Calculated properties

## gas-phase reaction [AlCl2(OEt)]2 → 2 AlCl2(OEt)
ωB97M(2)//PBE0-D3(BJ) results
remark: not checked against measurements
enthalpy of dissociation at 298 K: 295.4 kJ mol⁻¹

## gas-phase reaction [Sc(SH)3]2 → 2 Sc(SH)3
CCSD(T)//PBE0-D3(BJ) results
remark: not checked against measurements
enthalpy of dissociation at 298 K: 242.5 kJ mol⁻¹

## gas-phase reaction Zr2I8 → 2 ZrI4
RPBE//PBE0-D3(BJ) results
remark: not checked against measurements
ΔH_diss(298 K): -36.8 kJ mol⁻¹

## gas-phase reaction [Be(NMe2)2]2 → 2 Be(NMe2)2
PBE0-D3(BJ) results
remark: not checked against measurements
enthalpy of dissociation at 298 K: 230.9 kJ mol⁻¹
ΔrS(298 K, 1 bar): 202 J/(mol K)